amorphous InGaZnO4, Ga atom (neighbours O at 1.82, 1.83, 1.98, 1.98 and 2.15 Å; nearest metal In at 3.03 Å; 2.52 Å from the defect) at interstitial H (charge +1; as a hydroxyl; nearest metals Ga at 2.5 Å, In at 2.7 Å, In at 2.8 Å, Ga at 3.1 Å and In at 3.1 Å) by LAK ΔSCF on r²SCAN geometries (remark: not checked against measurements; a learned potential made the glass; without the cell's charged background, about 0.2 eV higher per unit of positive charge) => Ga 2p core-level shift (CLS) from the mean Ga binding energy in the pristine film 0.26 eV